DFT results

formula; space group; system; theory; remark; result
an adlayer of chd on Al-terminated RuAl(100); -; 1.61 nm² cell, chd: 1,3-cyclohexadiene; r²SCAN+rVV10//rev-vdW-DF2; "not checked against measurements; a forced packing, past saturation"; "average adsorption energy per adsorbate at a coverage of 3.1 nm⁻² (negative if bound) -1.19 eV; average adsorption energy per adsorbate at a coverage of 4.3 nm⁻² (negative if bound) -0.38 eV; average adsorption energy per adsorbate at a coverage of 5.0 nm⁻² (negative if bound) 0.06 eV; average adsorption energy per adsorbate at a coverage of 5.6 nm⁻² (negative if bound) 0.46 eV"
Cu(111)-supported Pt2 cluster; -; before reaction with the surface; RPBE; the same calculation in r2SCAN+rVV10 missed its lab check; energy of the heaped or upright form less the flat-lying form 2.03 eV
otherwise H-covered Si(001)-2×1; -; band of the wag of SiH2 bonded to Cl and Ge (one mode per cell) at the reacting site after the step SiH2Cl2(g) → SiH2Cl* + Cl* (at the two atoms of one dimer (bare Si and bare Ge)), 2.4 nm² cell; r²SCAN+rVV10; the product may have lower forms; "harmonic wavenumber 804 1/cm; harmonic wavenumber ν̃ of the deuterated analogue (D instead of H) 606 1/cm"
clean W(110) surface; -; bis(2,4-dimethylpentadienyl)ruthenium adsorbed, surface cell area 1.13 nm², p = 10 Pa; transition-state theory on rev-vdW-DF2//r²SCAN+rVV10; "this method missed its lab check on desorption; crowded by its periodic images; the adsorbed molecule has a nearly broken bond"; log10 of the equilibrium fractional coverage by the intact molecule at 250 °C, ignoring reactions 0.0
gaseous MnBr(CO)5; -; name: bromopentacarbonylmanganese; B2GP-PLYP-D3(BJ)//ωB97X-D3(BJ); "not checked against measurements; the double hybrid and the other functionals disagree; spin-contaminated"; vertical electron affinity -0.35 eV
the aqueous cleavage of the Ga-As bond of GaCl2(H2O)-AsH2 (a cluster model of GaAs) by HCl; -; 3 further explicit waters, etchant at 1 mol/L, its parts already together, a path on which the metal first binds the new group; r²SCAN-D4/SMD//B3LYP-D4; "this method missed its lab check; the change with temperature is unreliable; the metal has fewer neighbors than in many solids, so may react far more easily than its film; the metal may hold too few waters; ωB97M-V's barriers on metals are below measured ones"; lg(k/s⁻¹) per bond from Eyring theory at 80 °C and c(preassociated etchant) = 1 mol/L 4.9
NbP; I41md; free-standing wire, 0.93 nm across and running along [110],, modeled as a periodic Nb10P10 cell of 20 atoms; RPBE on rescaled r²SCAN geometries; "not checked against measurements; partly reconstructed from the ideal cut"; "per-atom excess energy E_exc vs. bulk (0 K) 0.823 eV/atom; energy relative to bulk, normalised to the nominal surface area (T = 0 K) 1.89 J/m²"
Ru-site Al at the commensurate RuAl(110)/TiN(111) heterointerface, Ti-terminated on the TiN side; -; interface area per antisite atom 1.64 nm², commensurate at 13:21 surface cells, 11.3° twist, TiN strains 1.7% / -1.2%; r²SCAN; "not checked against measurements; an idealized interface, with no sites tried inside the TiN; the conductor would break within itself first"; free-surface segregation energy of an antisite atom from a substitutional site in bulk RuAl to the RuAl fracture surface (negative if bound) -1.12 eV
monoclinic HfO2; P21/c; Cu on Hf's site, in its lowest form at each charge; HSE; "the spin is unsure; the supercell may bias an open shell's anisotropy; not checked against measurements"; "strain derivative of the defect formation energy, dE_f/dε, for biaxial tension in the (001) plane, q = -1, E_F at the VBM 64 meV/%; formation energy change per unit tensile strain under [100] uniaxial stress, q = -1, E_F at the valence band maximum -24 meV/%"
amorphous indium-gallium oxide (3:1 In:Ga); -; O atom (bonded to 2 In and 1 Ga at 1.90 to 2.18 Å), defect-free quenched configuration #2; r²SCAN with semicore states; "such values missed their lab check; a learned potential made the glass"; oxygen-17 quadrupolar coupling C_Q 4.47 MHz
complex of one oxygen vacancy and 2 hydrogen atoms near the a-Al2O3/a-InGa3Zn2O8 interface; -; distance from interface 1 into the amorphous Al2O3: 0.7 Å; r²SCAN; "one site in one model; a lower structure may be missing; includes a wider rearrangement of the stack; not checked against measurements"; E_bind(2 H) referenced to free atoms, positive for binding, q = +2 for both initial and final states 4.54 eV
ZrO2 in the polar orthorhombic Pca2_1 structure with Gd replacing 12.5% and Si replacing 6.25% of the cations, charge-balanced by vacancies on 3.12% of the O sites; -; zero stress, one Zr26Gd4Si2O62 SQS supercell, coherent switching, oxygen moving across the cation planes, Pbcm pathway; LDA; "the same calculation in r2SCAN+rVV10 missed its lab check; the polar phase is strongly distorted; real films switch at far lower fields"; "intrinsic coercive field for forward switching, from the steepest slope of the energy path 18.2 MV/cm; intrinsic coercive field from the maximum slope of the switching path, backward 23.4 MV/cm"
B at the (11-22)[1-100] symmetric tilt grain boundary in hcp Ru; -; with 1.06 solute atoms per square nanometre; r²SCAN; this method missed its lab check; minimum segregation energy over all sites, relative to the most stable bulk Ru site (negative if bound) -1.52 eV
wurtzite GaN; P63mc; boron-on-gallium substitution, BTE-RTA at 300 K, neutral defect density of 1e20 cm^-3; r²SCAN + T-matrix and Boltzmann transport; this method missed its lab check; "vibrational frequency below which modes carry 50% of the phonon heat flux 2.4 THz; cutoff phonon mean free path for 50% accumulation of κ_lat 690 nm"
a-Al2O3 between tungsten (110) contacts; -; "Al atom (bonded to 4 O at 1.77 to 1.85 Å; 3.6 Å into the amorphous Al2O3 from the electrode's outer plane) in a stack"; r²SCAN; "one small model of the interface; the stack has a lower, rebuilt form"; "ground-state Bader charge of Al 2.58 e; number of electrons gained by the core-ionized atom in bands within ~1 eV of E_F 0.03"
reaction Mo((CH3)3CN)2(N(CH3)2)2(g) + 2 BH3(g) → Mo(s) + 2 BH2N(CH3)2(g) + 3 C2H4(g) + 2 HCN(g) + 3 H2(g); -; -; ωB97M(2) with measured sublimation enthalpies; the same calculation in ωB97M-V missed its lab check; change in enthalpy on reaction, ΔH, at 298 K 2.03 eV
CH3CH2CH2CH2(a) → CH3CH2CHCH2(a) + H(a) on the Ir(111) facet; -; -; optB88-vdW//rev-vdW-DF2; not checked against measurements; ΔE of reaction with adsorbates at infinite separation -0.20 eV
H2PO4⁻ binding to [Sc(H2O)7]³⁺ in water to give [Sc(H2PO4)(H2O)5]²⁺ with release of 2 H2O; -; ligand, in any protonation state: phosphate; ωB97M-V/SMD//B3LYP-D4 with 12 explicit outer waters plus a DLPNO-CCSD(T) correction found without them; "the same calculation in ωB97M-V/SMD missed its lab check; the method's mean absolute error on like measurements is 2.3 log units"; common logarithm of the equilibrium binding constant at 25 °C 4.5
pair of neutral Cu and Sr atoms in vacuum; -; lowest state found, E(AB) − E(A) − E(B); scalar-relativistic MP2; not checked against measurements; "interatomic potential at 0.35 Å 4829.5 eV; interatomic potential at 0.4 Å 3371.3 eV; interatomic potential at 0.45 Å 2414.5 eV; interatomic potential at 0.5 Å 1760.3 eV; interatomic potential at 0.6 Å 999.7 eV; interatomic potential at 0.7 Å 553.7 eV"
W atom inserted into amorphous Zr41Si11N48; -; initially placed in the largest voids and relaxed, averaged over sites; RPBE on r²SCAN geometries; "not checked against measurements; a learned potential made the glass"; incorporation energy with respect to bulk W 1.67 eV
HCHO on the Sc/Si-terminated ScSi(010) surface (c < a < b setting); -; -; optB88-vdW//rev-vdW-DF2; the same calculation in rev-vdW-DF2 missed its lab check on binding energies; "adsorption free energy in the harmonic approximation at 200 °C and 10 Pa -0.99 eV; adsorption free energy in the harmonic approximation at 300 °C and 10 Pa -0.74 eV; adsorption free energy in the harmonic approximation at 400 °C and 10 Pa -0.49 eV"
beta-Ga2O3; -; interstitial carbon atom, total magnetization (μB): 1 for q = -1, 0 for q = -2; HSE; "the host also self-traps holes; such energies were too low in their lab check"; vertical emission energy for radiative hole capture at charge state -2 2.58 eV
amorphous InGaZnO_x (In/Ga/Zn molar ratio 2/3/1); -; "O atom (bonded to 2 In and 1 Ga; 3.24 Å from the defect) at an O vacancy holding two H (charge 0; as two H on metals; the missing O was bonded to 1 In and 2 Ga; nearest metals Ga at 1.8 Å, In at 2.1 Å, Ga at 2.5 Å, Zn at 3.3 Å and Ga at 3.4 Å)"; LAK on r²SCAN geometries; "such values missed their lab check; a learned potential made the glass"; oxygen-17 quadrupolar coupling C_Q 4.87 MHz
Si-doped polar orthorhombic (Pca2_1) ZrO2 with Si on 3.12% of the cation sites and uncompensated vacancies on 3.12% of the O sites; -; fully relaxed, single Zr31SiO62 SQS; GGA-PBEsol; not checked against measurements; "Hill average of the bulk modulus, K_H 199 GPa; Hill-averaged shear modulus 95 GPa"